Computed values

1. γ-trititanium pentoxide, Pt at the Ti position (PtTi) (site 2 of 2), on 1 of 12 sublattice sites: GGA-PBEsol substitution energy 5.88 eV
2. YNiP [P63/mmc], neutral Y-on-Ni antisite, 36-atom cell, from the pure elements: HSE (remark: doubtful: it includes the strain energy of another functional's geometry) defect formation energy 3.71 eV